First-principles data

With r2SCAN+rVV10, we obtain for a Cu dopant on a Ga site in ordered Ga0.5Al0.5Sb (#115) (atomically ordered alloy) a copper Bader net charge at a total defect charge of -1 of 0.01 e and a copper Bader net charge at a total defect charge of -2 of -0.02 e.